Computed values

Mg2FeGa3 in Cmcm by r²SCAN → E$_{f}$ -0.15 eV atom⁻¹